Computed values

HSE06 predicts that a neutral missing sulfur atom (V<sub>S</sub>) (site 2 of 3) in K<sub>2</sub>Sn<sub>2</sub>S<sub>5</sub> (space group C2/c) (simulation box of 36 atoms) has a computed widest gap near the Fermi level of 1.787 eV and a computed gap between filled and empty levels of 1.787 eV. Experimentally, undoped K2Sn2S5 (monoclinic, C2/c) has a band gap of 2.36 eV.
HSE06 predicts that Al substituting for In (site 3 of 4) in In2GaPAs2 (space group P3m1) (1 in 12) has a computed widest gap near the Fermi level of 0.541 eV and a computed gap between filled and empty levels of 0.541 eV.
HSE06 gives Na<sub>2</sub>MnSnSe<sub>4</sub> (space group I-4) a computed widest gap near the Fermi level of 2.160 eV, a computed gap between filled and empty levels of 2.160 eV and a largest spin moment on one atom of 4.419 μB.
HSE06 predicts that neutral interstitial lithium (Li<sub>i</sub>) in CuGaSiSe<sub>4</sub> (space group I-4) (simulation box of 35 atoms) has a computed widest gap near the Fermi level of 2.501 eV and a computed gap between filled and empty levels of 0.000 eV.